[LDA] C15 Mo2Zr, hafnium replacing zirconium, Hf doping level: 12.5%: N(E) within ~0.4 eV of EF = 0.612 states/eV per atom
[r²SCAN+rVV10] Ba2Mn2Bi2O in P63/mmc (remark: not the ground state): N(E) within ~0.4 eV of EF = 0.110 states/eV per atom, DOS spin polarization near EF = -17.06 %, maximum local spin moment = 3.732 μB
[r²SCAN+SOC] PaPt3 in P63/mmc, (0001) surface, 10.1 Å film: work function = 4.38 eV
[PBE] Ta2TiNiO8 in No. 44, tungsten replacing tantalum (site 2 of 2), sublattice concentration 1/6: ΔE_sub = 2.72 eV
[PBE] 1T-Nb2CS2 in No. 164, sheet, 1-layer slab (remark: doubtful: the k-mesh, or the interpolation on it, may be too coarse): N(E) within ~0.2 eV of EF = 0.244 states/eV per atom
[PBE] β-FeB (001) surface, thickness t = 4.0 Å (remark: doubtful: it includes the strain energy of another functional's geometry): specific surface energy = 2.68 J/m2
[PBEsol] SnSrS2 (010) surface in No. 14, thickness t = 17.5 Å: specific surface energy = 0.29 J/m2
[PBEsol] KCsHCl in No. 99, selenium replacing chlorine, sublattice concentration 1/8 (remark: doubtful: the moment doesn't fit the electron count, so bands are partly filled on this k-mesh): net magnetic moment of the simulation cell (spin only) = 0.654 μB, maximum local spin moment = 0.111 μB
[HSE06@PBE] SnSi2Ge3 (100) surface in No. 119, H-terminated 4.0 Å slab: calculated lowest direct bandgap = 2.143 eV
[HSE06] NbS2Cl2 in No. 12, sheet, 1-layer slab: CBM depth below vacuum = 3.60 eV
[r²SCAN+rVV10] Mo2WTa (110) surface in No. 225, thickness t = 6.7 Å (remark: doubtful: it includes the strain energy of another functional's geometry): specific surface energy = 3.54 J/m2
[r²SCAN+SOC] ZrHfO4 in No. 88: V/N = 11.2 Å3/atom
[PET-OMat-S (machine-learned potential)] Al2GaScN4 in No. 6: V/N = 11.9 Å3/atom
[HSE06@PBE] rock-salt LiCl: calculated lowest direct bandgap = 7.870 eV [experiment: band gap 9.5 eV (approximate, exciton absorption not clearly separated, optical absorption)]
[WC] α-Cr (111) surface, thickness t = 5.7 Å (remark: doubtful: it includes the strain energy of another functional's geometry): specific surface energy = 3.87 J/m2 [experiment: Cr (bcc, Im-3m): mean surface energy 2.2 J/m²]
[PBE] Ga4N3As in No. 8: N(E) within ~0.4 eV of EF = 0.067 states/eV per atom
[MACE-MPA-0 (machine-learned potential)] In2CS in No. 156, neutral vacant indium site (4-fold site), relative to the pure elements, supercell of 36 atoms: defect formation energy = 1.33 eV
[PBE] CuTi, (100) film, thickness of about 8 Å, with substitution of the outermost Cu by Co: average nearest-neighbor distance = 2.482 Å, vertical height h between the lowest and highest atoms = 6.215 Å, distance from a substituted site to the nearest host atom in the film = 2.390 Å
[optB88-vdW] SnBiSbTe4 in R3m, sheet, 1 layer: CBM depth below vacuum = 4.58 eV
[r2SCAN] SnGa in No. 119: N(E) within ~0.4 eV of EF = 0.502 states/eV per atom
[PBEsol] MnSb in P63/mmc, (10-10) surface, 3.4 Å film: work function = 4.60 eV
[HSE06@PBE] Bi2Li9Sb (001) surface in No. 71, thickness t = 14.0 Å: CBM depth below vacuum = 2.83 eV
[PBEsol] Ni2MgO3 (10-10) surface in No. 164, thickness t = 7.7 Å (remark: doubtful): average nearest-neighbor distance = 1.933 Å, film thickness measured between the outermost atomic centers = 6.474 Å, minimum interatomic distance = 1.847 Å
[PBEsol] Sc3InN4 in C2/m: lattice constant a = 20.95 Å, lattice parameter b = 3.200 Å, lattice parameter c = 5.539 Å, ρ_calc = 5.494 g/cm^3, average nearest-neighbor distance = 2.231 Å, conventional unit cell angle β = 95.39 deg